First-principles data

Calculations on Au2La4O (I4/mmm) with MACE-MPA-0 (machine-learned potential) yield an average volume per atom of 27 Å3/atom.